{"compound": "α-alumina", "system": "complex formed by F substituting for O and N substituting for O (FO–NO), charge -1, spin 1/2, about C1 symmetry, nucleus: Al with 5 O at 1.87 to 2.11 Å, with the most spin", "method": "r²SCAN on HSE06 geometries", "remark": "this charge is never the stable one", "aluminum-27 nuclear quadrupole coupling eQV_zz/h [MHz]": -8.81, "local spin population from Voronoi analysis [electrons]": 0.411}
{"compound": "aluminum nitride", "system": "complex formed by Ca substituting for Al and interstitial H (Ca_Al–H_i), charge +1, spin 1/2, about C1 symmetry, nucleus: Al with 4 N at 1.85 to 1.94 Å, 1.94 Å from the atom with the most spin", "method": "r²SCAN on HSE06 geometries", "aluminum-27 nuclear quadrupole coupling eQV_zz/h [MHz]": 8.71, "local spin population from Voronoi analysis [electrons]": -0.003}